compound & system & theory & remark & Bader charge of Kr [e] & largest displacement of an atom of the glass [Å] & strain energy of the glass [eV] \\
\hline
Si$_{32}$P$_4$O$_{74}$ model of phosphosilicate glass with one phosphorus atom per eight silicon atoms & one Kr atom, at one cell's lowest site, centred 2.78 Å from the nearest atom of the undisturbed glass, closest contact Kr to O 2.93 Å, at rest & r2SCAN+rVV10 & the glass is a bond-switching model & 0.02 & 0.24 & 0.10 \\
amorphous hydrogenated silicon carbide (a-SiC:H) containing 42 at.% hydrogen (Si$_{40}$C$_{44}$H$_{60}$ model) & one Kr atom, at one cell's lowest site, centred 2.44 Å from the nearest atom of the undisturbed glass, closest contact Kr to H 2.59 Å, at rest & r2SCAN+rVV10 & the glass is a bond-switching model & 0.00 & 0.16 & 0.04 \\